DFT results

tetragonal ZrSnSiGeO8 [I-4m2] by rigid-ion Morse (force field) → elastic tensor component C44 43.15 GPa, ω_max(Γ) of the simulation cell 1072 cm^-1, enthalpy of mixing ΔH_mix from the I-4m2 end members Sn2SiGeO8 and Zr2SiGeO8 17.73 meV per atom, Poisson's ratio (Voigt–Reuss–Hill average) 0.355, longitudinal sound velocity v_l (polycrystalline) 7.731 km s⁻¹, polycrystalline transverse sound velocity 3.665 km s⁻¹
scheelite-type BaMoO4 by evGW@r2SCAN → calculated maximum bandgap in the neighbourhood of the Fermi energy 7.163 eV, calculated HOMO-LUMO energy gap ΔE_HL 7.163 eV; vs lab value: optical gap = 4.5 eV (scheelite, powder, ball-milled 5 h at 500 rpm, crystallite size 24 nm, UV-Vis absorption)
hexagonal La-Ir compound LaIr [P6_3/mmc], (10-10) slab, film thickness 11.5 Å by PET-OMAD-S (machine-learned potential) → surface energy 0.96 J m⁻²
monoclinic Lu4PdPt3Si4 (lutetium palladium platinum silicide) [C2] by PET-MAD-S 1.6 (machine-learned potential) → V/N 18.9 Å³ per atom
cubic CsMnCl3 by PBEsol+DMFT → largest paramagnetic-state d-shell local moment at long times 4.844 μB, max. instantaneous d moment 4.860 μB
tetragonal Sc-Ti-Ga compound Sc2TiGa9 [P4/mmm], neutral Sc interstitial, 24-atom host supercell by DFT (PBEsol) → density of states within about 0.4 eV of the Fermi energy 0.407 states/eV per atom
tetragonal SrCa2NSb [P4/mmm] by PET-OMat-S (machine-learned potential) → V/N 25.0 Å³ per atom
La2NiPtO6 [C2/m], Bi substituting for Ni, 1 in 4 by r2SCAN meta-GGA (remark: not the ground state) → total magnetic moment per cell 5 μB, largest local magnetic moment (spin contribution) 1.584 μB
tetragonal Co-Pt-Cu compound CoPtCu [I4mm], (100) slab, film thickness 5.3 Å by r2SCAN meta-GGA → density of states within about 0.2 eV of the Fermi energy 0.635 states/eV per atom, near-E_F spin polarization -49.70 %, largest local magnetic moment (spin contribution) 2.184 μB
chalcopyrite MgSiAs2, Te dopant on a Si site, 1 out of 8 by HSE06 hybrid DFT (remark: doubtful: it includes the strain energy of another functional's geometry) → substitution energy 2.56 eV
orthorhombic ordered In0.4Al0.6As0.6Sb0.4 [Imm2], P dopant on a Sb site (next to 4 Al), 1 out of 10 by DFT (PBEsol) → substitution energy -0.78 eV
ScNiP [Pnma], (100) surface, 6.3 Å film by DFT (PBEsol) → density of states within about 0.2 eV of the Fermi energy 0.741 states/eV per atom
ThSi2-type YSi2 [I4_1/amd], Ge dopant on a Si site, 1 out of 20 by DFT-LDA (remark: doubtful: it includes the strain energy of another functional's geometry) → substitution energy 0.15 eV
Gd2CoAl4Ge2 [I4/mmm] by HSE12s → calculated band gap E_g 0.00 eV
triclinic CdSn5O6 (cadmium tin oxide) [P1], Bi dopant on a Sn site (site 3 of 5), 1 out of 15 by r2SCAN+D3(BJ) → a-axis length 5.384 Å, cell length b 5.872 Å, c 7.500 Å, average distance from the dopant site to its 4 nearest neighbors 2.238 Å, ΔV/V (per-atom volumes) 0.379 %
AuAg14Bi [Amm2], neutral Ag vacancy (site 5 of 7), 32-atom cell by BLYP → density of states within about 0.4 eV of the Fermi energy 0.295 states/eV per atom
VPt2SSe5, two-dimensional crystal by DFT (PBEsol) (remark: doubtful) → E_vac − E_CBM 4.79 eV
orthorhombic WCrB (tungsten chromium boride) [Immm], (100) slab, film thickness 4.6 Å by r2SCAN meta-GGA → avg. NN distance r_NN 2.084 Å, distance between the top and bottom atomic planes of the slab 3.034 Å, minimum atomic pair distance r_min 1.818 Å
hexagonal Nb5Ge3, neutral Ge interstitial, 32-atom supercell, Ge-rich conditions by AM05 (remark: doubtful: it includes the strain energy of another functional's geometry) → formation energy -1.24 eV
V2MoCr [P4/mmm], (110) surface, 8.4 Å film by DFT (PBEsol) → surface energy 3.01 J m⁻²
cubic Sc-Au-Cu-Ga compound ScAuCuGa [F-43m] by r2SCAN+SOC → density of states within about 0.4 eV of the Fermi energy 0.332 states/eV per atom
monoclinic K3Sb2 (potassium antimonide) [C2/c], Sr dopant on a K site (14-fold site), 1 out of 18 by DFT (PBEsol) (remark: doubtful: the average over energy may be far from the value at the Fermi level itself, and can even change the other way) → density of states within about 0.4 eV of the Fermi energy 0.618 states/eV per atom
tetragonal ordered CdSe0.5Te0.5 [I-42d] by SevenNet-l3i5 (machine-learned potential) → B_0 37 GPa
tetragonal Sn6SiO8 [I-4m2], Na dopant on a Sn site, 1 out of 12 by mBJ (remark: doubtful: the moment doesn't fit the electron count, so bands are partly filled on this k-mesh) → total magnetic moment per cell 0.762 μB, largest local magnetic moment (spin contribution) 0.085 μB
cubic Ag3VTe4 (silver vanadium telluride) [P-43m], Bi dopant on a Te site, 25% Bi-doped by r2SCAN meta-GGA → calculated maximum bandgap in the neighbourhood of the Fermi energy 0.491 eV, calculated HOMO-LUMO energy gap ΔE_HL 0.000 eV
trigonal Fe-Co-Ni compound Fe2CoNi3 [P-3m1], (10-10) slab, film thickness 4.3 Å by r2SCAN+SOC → net spin moment 1.70 μB/atom
CoNi2Ga3 [P4/mmm] by MS-PBEl → density of states within about 0.4 eV of the Fermi energy 0.494 states/eV per atom
Ba2Zr3O8 [C2/m] by MACE-MPA-0+D3(BJ) (machine-learned potential) → V/N 16.9 Å³ per atom
Au4AgSn [C2/m] by r2SCAN meta-GGA → V/N 18.4 Å³ per atom
Pd4Cu3Ga [I4/mmm], neutral C interstitial, 32-atom cell, from the pure elements by r2SCAN meta-GGA → formation energy 3.18 eV
tetragonal Ba-La-Au compound Ba3LaAu4 [P4/mmm], neutral Au-on-La antisite defect, 32-atom host supercell by PBEsol+D3(BJ) → density of states within about 0.4 eV of the Fermi energy 0.744 states/eV per atom
tetragonal Sr2Sb2Te [I4/mmm], (101) slab, film thickness 4.2 Å by HISS → calculated band gap E_g 1.12 eV